Calculated properties

rearranged form of bare β-Si3N4(0001), recoil ejection of N from the surface, kick 25° from the outward normal at a random open azimuth to the N atom, which has 2 N-Si bonds to the surface and is outermost, 1.50 nm² cell at 0 K by DFT-r2SCAN -> mean length of its N-Si bonds to the surface (before the kick) 1.65 Å, pre-kick Bader charge of the kicked N -2.13 e, mean Bader charge ⟨q_Si⟩ of its bonding partners before the recoil 2.95 e